DFT results

TaNbAsP (Cm) by r²SCAN -> distance from phosphorus to the closest atom in its first coordination shell 2.521 Å, longest P bond length in the first coordination shell 2.567 Å
In₄PAs₂Sb (Pm) by GGA-PBEsol -> distance from phosphorus to the closest atom in its first coordination shell 2.555 Å, longest P bond length in the first coordination shell 2.615 Å
cristobalite-type boron phosphate (I4̄), +1% uniaxial strain along [100] by r²SCAN (remark: doubtful) -> distance from phosphorus to the closest atom in its first coordination shell 1.527 Å, longest P bond length in the first coordination shell 1.528 Å
Al₆As₂PSb₃ (Cm) by GGA-PBEsol -> distance from phosphorus to the closest atom in its first coordination shell 2.386 Å, longest P bond length in the first coordination shell 2.453 Å
In₄Ga₂P₃As₃ (Cm) by GGA-PBEsol -> distance from phosphorus to the closest atom in its first coordination shell 2.413 Å, longest P bond length in the first coordination shell 2.557 Å